First-principles data

Within r²SCAN+rVV10, Na4Cd3(CO3)4(OH)2 (space group P2_1/c, No. 14) is found to have a V/N of 11.0 A^3/atom.